Calculated properties

Q: What does r²SCAN give for an O atom (neighbours Zn at 2.03 Å (which has 4 O), Zn at 2.05 Å (4 O), In at 2.16 Å (5 O), In at 2.26 Å (5 O); 2.39 Å from the defect) at interstitial H (charge 0; as H on metal; nearest metals Zn at 1.7 Å, Zn at 1.8 Å, In at 3.0 Å, Zn at 3.1 Å and Ga at 3.5 Å) in amorphous InGaZnO4 with a low mass density of 5.24 g cm⁻³ (remark: a learned potential made the glass; the structure isn't a minimum in HSE06; this form is never the stable one in HSE06)?
A: The net s spin on the atom (in its PAW sphere) is 0.005 electrons and the net p spin on the atom (in its PAW sphere) is 0.120 electrons.